Formula  Space group  Theory  Valence-band-edge valley splitting calculated with r²SCAN [meV]
tetragonal Hg2SnSiP4  I-4  r2SCAN with spin-orbit coupling  0.000